| Formula | Space group | System | Functional | Remark | Result |
|---|---|---|---|---|---|
| ZrCuGeAs | P4/nmm | (100) surface, 9.2 Å film | LDA | - | DOS near E$_{F}$ (about ±0.2 eV) 0.417 states/eV per atom |
| Ir$_{3}$TaSi$_{2}$ | P4/mmm, no. 123 | - | MACE-MPA-0 (machine-learned potential) | - | atomic volume 14.0 A^3/atom |
| hcp Au | P6$_{3}$/mmc, no. 194 | (11$\bar{2}$0) face, film thickness 8.6 Å | r²SCAN | doubtful | DOS near E$_{F}$ (about ±0.2 eV) 0.214 states/eV per atom |
| Sc3In5 | Cmmm | neutral In vacancy (site 3 of 3), 32-atom cell, In-rich | PET-MAD-S 1.6 (machine-learned potential) | - | formation energy E$_{f}$ 1.69 eV |
| GaCo$_{4}$Y$_{4}$ | C2/m, no. 12 | - | HISS | - | computed band gap E$_{g}$ 0.00 eV |
| AuBa$_{2}$Se | Pmmn, no. 59 | - | r²SCAN | - | lowest zone-center optical phonon frequency (negative if imaginary) 34.97 cm-1 |
| Rh3Sn4 | R-3m | - | SevenNet-l3i5 (machine-learned potential) | - | atomic volume 20.6 A^3/atom |
| GeO$_{2}$ | C2/m, no. 12 | (001) face, film thickness 10.6 Å | r2SCAN+rVV10 | - | VBM depth below vacuum 8.74 eV |